{"compound": "clean β-Mo₂N-type tetragonal W₂N(001)", "system": "reaction Ru(EtCp)2 → C14H17Ru* + H* (by C-H scission, on the surface's metal atoms; Ru(EtCp)2 = bis(ethylcyclopentadienyl)ruthenium), in-plane cell area 1.46 nm², pressure of the gas 10 Pa", "method": "transition-state theory on rev-vdW-DF2//r2SCAN+rVV10", "remark": "this method missed its lab check on sticking probabilities; crowded by its periodic images; its electronic state is in doubt; the adsorbed molecule has a nearly broken bond; the slab has a lower form", "Arrhenius activation energy referenced to the adsorbed state at 250 °C [eV]": 0.14, "log10 of the rate constant from the adsorbed state in s⁻¹ at 250 °C": 11.9}
{"compound": "bare (110) face of molybdenum", "system": "reaction Ta(NtBu)(NMe2)3 → Ta(NtBu)(NMe2)2* + NMe2* (Ta(NtBu)(NMe2)3 = (tert-butylimido)tris(dimethylamido)tantalum) at a full inhibitor layer of (dimethylamino)trimethylsilane (bound by SiMe3(NMe2) → SiC5H14N* + ½ H2; 2.0 per nm²), less one molecule per cell,, in-plane cell area 1.54 nm², pressure of the gas 10 Pa", "method": "transition-state theory on optB88-vdW//r2SCAN+rVV10", "remark": "not checked against measurements; with estimated vibrations", "Arrhenius activation energy referenced to the adsorbed state at 250 °C [eV]": 0.79, "log10 of the rate constant from the adsorbed state in s⁻¹ at 250 °C": 5.5, "log10 of the reverse rate constant in s⁻¹ at 250 °C": 7.9, "log10 of the forward turnover frequency in s⁻¹ at 250 °C, neglecting the reverse reaction": 4.1}